Within DFT (r2SCAN), orthorhombic Mg<sub>2</sub>ZnSe<sub>2</sub>S in Cmc2<sub>1</sub> is found to have a computed E<sub>g</sub> (nonpolar reference) of 2.21 eV.